(101) surface of α-cristobalite SiO2 with 4.9 Q³ silanols per nm², reaction O-InEt2* + H2O → O-InEt(OH)* + C2H6 (co-reactant's ligand exchange; following O-H* + InEt3 → O-InEt2* + C2H6; the grafted In is bonded to one O and one OH of the surface), 1.63 nm² surface cell
functional: r2SCAN+rVV10
remark: not checked against measurements; includes a rearrangement of the surface
adsorption energy before reaction (negative if bound): -0.79 eV

hydrogen-terminated Ge(111) surface, reaction CH3(g) + H* → CH4(g) (abstraction by a radical) at a surface Ge atom, surface cell area 1.25 nm²
functional: r2SCAN+rVV10
remark: not checked against measurements
adsorption energy before reaction (negative if bound): -0.08 eV
reaction energy (from the separated reactants to the separated products): -1.51 eV

Si(100)-2×1 fully terminated by H–Si–Si–H dimers, reaction Si-H* + P(NMe2)3 → Si-P(NMe2)2* + HNMe2 (ligand exchange on a hydrogen-ended surface), 1.18 nm² surface cell
functional: RPBE//r2SCAN+rVV10
remark: not checked against measurements
adsorption energy before reaction (negative if bound): 0.32 eV
reaction energy (from the separated reactants to the separated products): 0.13 eV
reaction energy (from the separated reactants to the separated products, at the best site found): 0.02 eV

β-Si3N4(0001) (NH2: 6.0 nm⁻², NH: 6.0 nm⁻²), etch step (*N)2(*NH)SiF + HF(g) → (*N)2SiF2···*NH2 (HF adding across the Si-N back bond (to *NH); biaxially strained by -4%), 1.38 nm² supercell
functional: rev-vdW-DF2//r2SCAN+rVV10
remark: not checked against measurements
adsorption energy before reaction (negative if bound): -0.83 eV